Simulation summary

| formula | space group | case | functional | result |
|---|---|---|---|---|
| WV₂O₆ | No. 5 | NM calculation | DFT-PBEsol | density of electronic states g(E) within roughly 0.2 eV on either side of the Fermi level 0.700 states/eV per atom; energy relative to the ferromagnetically initialized configuration 64.41 meV per V atom |
| ZrScAg₈ | No. 12 | - | DFT-PBEsol | density of electronic states g(E) within roughly 0.2 eV on either side of the Fermi level 0.501 states/eV per atom; G_H 32.35 GPa; Young's modulus (Voigt–Reuss–Hill average) 88.41 GPa; Poisson's ratio ν_H in the Hill approximation 0.367; speed of sound (longitudinal, polycrystalline) 4.031 km s⁻¹; S-wave velocity of the polycrystalline material 1.849 km s⁻¹ |
| NiBiNO | No. 129 | P = 12 GPa | HSEsol | density of electronic states g(E) within roughly 0.2 eV on either side of the Fermi level 0.126 states/eV per atom |
| Mn4Co5 | I4/mmm | +3.6% uniaxial strain along [100], other dimensions held | DFT-HSE06 | density of electronic states g(E) within roughly 0.2 eV on either side of the Fermi level 0.238 states/eV per atom; spin polarization P close to the Fermi level -13.51 %; maximum atom-resolved spin moment 3.836 μB |
| Ca₃HgO | No. 221 | - | r2SCAN+rVV10 | density of electronic states g(E) within roughly 0.2 eV on either side of the Fermi level 0.533 states/eV per atom |
| MoTe₂ | No. 186 | with the lattice vectors of ZrTe₂ | DFT (LDA) | density of electronic states g(E) within roughly 0.2 eV on either side of the Fermi level 0.708 states/eV per atom |
| Ni₄Cu₃ | No. 139 | (001) biaxial strain, ε = -0.75% | DFT-PBEsol | density of electronic states g(E) within roughly 0.2 eV on either side of the Fermi level 1.187 states/eV per atom; spin polarization P close to the Fermi level -64.26 %; maximum atom-resolved spin moment 0.470 μB; strain energy per atom 0.829 meV atom⁻¹; direction-averaged in-plane stress σ_ip (positive for tension) -1.717 GPa |
| TaCu₃ | No. 194 | - | DFT-r2SCAN | density of electronic states g(E) within roughly 0.2 eV on either side of the Fermi level 0.760 states/eV per atom |
| La₂FeIr₄Sn₃ | No. 115 | - | DFT-PBEsol | density of electronic states g(E) within roughly 0.2 eV on either side of the Fermi level 0.720 states/eV per atom; spin polarization P close to the Fermi level -28.67 %; G_H 37.32 GPa; Young's modulus (Voigt–Reuss–Hill average) 102.9 GPa; second-order elastic constant C11 181.6 GPa; second-order elastic constant C12 109.0 GPa |
| ZnMnPd₆ | No. 123 | - | optPBE-vdW | density of electronic states g(E) within roughly 0.2 eV on either side of the Fermi level 1.047 states/eV per atom; spin polarization P close to the Fermi level -6.31 %; maximum atom-resolved spin moment 3.835 μB |
| As₂O₂Te | No. 139 | - | DFT-PBEsol | density of electronic states g(E) within roughly 0.2 eV on either side of the Fermi level 0.133 states/eV per atom |
| V2Cr2C3 | C2/m | +0.5% biaxial strain in the (001) plane | DFT-PBEsol | density of electronic states g(E) within roughly 0.2 eV on either side of the Fermi level 0.650 states/eV per atom; strain energy per atom 0.624 meV atom⁻¹; direction-averaged in-plane stress σ_ip (positive for tension) 2.527 GPa |